First-principles data

compound & system & functional & remark & initial-state O 1s core-level binding energy shift relative to the O average in the defect-free film [eV] & initial-state chemical shift of the O 1s XPS binding energy from the same atom's defect-free value [eV] \\
\hline
amorphous InGaZnO4 (cooled at 270 K/ps) & O atom (bonded to 1 In and 2 Ga; 3.98 Å from the defect) at an O vacancy holding two H (charge +2; as one H on metal and a hydroxyl; the missing O was bonded to 2 In and 2 Ga; nearest metals Ga at 1.8 Å, In at 2.0 Å, Ga at 2.4 Å, In at 2.6 Å and In at 3.7 Å) & r2SCAN & not checked against measurements; a learned potential made the glass; without the cell's charged background, about 0.2 eV higher per unit of positive charge; with the core hole its sign may differ & 0.23 & 0.27 \\